Crystal, Space group, System, Method, Remark, Surface energy [J/m²], expt.
tetragonal lanthanum dicarbide(001) surface, I4/mmm, 9.8 Å film, LDA, doubtful: it includes the strain energy of another functional's geometry, 1.1, -
ordered Ga0.5Al0.5N(11-20) surface, P3m1, 9.5 Å film, LDA, doubtful: it includes the strain energy of another functional's geometry, 2.4, -
silica(100) surface, Pna21, 10.2 Å film, PBE+D4, doubtful: it includes the strain energy of another functional's geometry, 2.0, SiO2 (phase not stated): mean surface energy 0.287 J/m² (surface free energy in vacuo)
Rh3Co2Al5(100) surface, C2/m, 6.0 Å film, SevenNet-0 (machine-learned potential), -, 2.4, -
Al2NP(11-20) surface, P3m1, 7.0 Å film, PBE, -, 0.4, -
Mg2SnSiN4, I-4, "(100) surface, 4.7 Å film", PET-OMat-S (machine-learned potential), -, 1.5, -
HfCoGa(10-10) surface, P-62m, 17.9 Å film, PBEsol, -, 2.4, -
Hf2TiCN2(001) surface, I4/mmm, 13.7 Å film, r2SCAN+SOC, doubtful: it includes the strain energy of another functional's geometry, 1.2, -
HfTiNi2Sn2, Pmn21, "(110) surface, 7.6 Å film", WC, doubtful: it includes the strain energy of another functional's geometry, 2.4, -
CoAuAs2S2(100) surface, P21, 11.8 Å film, PBE, -, 0.4, -
KNa2SbS4(001) surface, I-42m, 3.9 Å film, PBE, doubtful: it includes the strain energy of another functional's geometry, 0.2, -
Cd2HgSeTe2(11-20) surface, P3m1, 4.5 Å film, PET-MAD-S 1.6 (machine-learned potential), -, 0.2, -
ordered Ge0.5Si0.5O2(001) surface, P21, 7.0 Å film, r²SCAN, -, 1.7, -
niobium(001) surface, Im-3m, 14.7 Å film, LDA, -, 2.7, "Nb (Im-3m): mean surface energy 2.1 J/m² (high temperature, printed temperature unit doubtful)"
NiAs-type VP, P63/mmc, "(11-20) surface, 11.0 Å film", LDA, doubtful: it includes the strain energy of another functional's geometry, 2.3, -
Nb2VSi6, C222, "(001) surface, 13.0 Å film", PET-OMat-S (machine-learned potential), -, 1.9, -
NbO2, C2/m, "(100) surface, 6.2 Å film", LDA, doubtful: it includes the strain energy of another functional's geometry, 1.7, -
lithium indium telluride(11-20) surface, P3m1, 9.0 Å film, PBEsol, -, 0.2, -
SrAl2Si2(10-11) surface, P-3m1, 9.7 Å film, r²SCAN, doubtful: it includes the strain energy of another functional's geometry, 0.6, -
Ca3BN3(110) surface, P4/mmm, 5.0 Å film, PBE, doubtful: it includes the strain energy of another functional's geometry, 0.7, -
Co2FeSi, Fm-3m, "(110) surface, 6.0 Å film", PBE, -, 2.0, -
Ir2Al9, P21/c, "(001) surface, 8.7 Å film", r²SCAN, doubtful: it includes the strain energy of another functional's geometry, 1.7, -
ZrNb3C4(11-20) surface, R-3m, 4.8 Å film, PET-OMAD-S (machine-learned potential), -, 3.5, -
scheelite lutetium orthovanadate(001) surface, -, 8.2 Å film, r²SCAN, -, 0.9, -